DFT results

[SevenNet-0 (machine-learned potential)] FeLaSi (P4/nmm), uniaxial strain ∥ [001]: -1.5% (remark: without LO-TO splitting): highest Γ-point phonon frequency = 386 cm-1
[DFT (LDA)] InB3Al2N6 (P3m1): direction-averaged hole mass m_h (harmonic mean) = 1.159 m_0
[PBE+D3] K6NCl3 (Fm-3m) (remark: doubtful: it includes the strain energy of another functional's geometry): ΔE_f = -1.10 eV atom⁻¹
[PBE0] ordered Si0.5Ge0.25Sn0.25 (Pmm2) (remark: doubtful: the step to a band edge, which was taken from another method's bands, may not hold here): theoretical minimum vertical band gap = 1.493 eV